First-principles data

| formula | symmetry | system | theory | remark | result |
|---|---|---|---|---|---|
| Ta | Im-3m | Si_i diffusion | RPBE on r2SCAN geometries | not checked against measurements | E_sol of Si at the highest saddle point (μ_Si = E_bulk) 2.67 eV |
| molybdenum silicide (MoSi2) | I4/mmm | Ni_i diffusion | optB86b-vdW on r2SCAN geometries | not checked against measurements; may not be converged with the cell's size | E_sol of Ni at the highest saddle point (μ_Ni = E_bulk) 5.04 eV |